Simulation summary

When a neutral Zr monovacancy (site 1 of 2) in zirconium niobium carbide Zr4NbC5 (space group R-3m) (30-atom simulation cell) is calculated with r2SCAN+D3(BJ), the near-Fermi-level density of states (DOS, window half-width ≈ 0.4 eV) is 0.234 states/eV per atom.
When Ti substituting for Sc in intermetallic ScCu2Al (space group Fm-3m) (on 1 of 8 sublattice sites) is calculated with GGA-PBEsol, the near-Fermi-level density of states (DOS, window half-width ≈ 0.4 eV) is 0.372 states/eV per atom.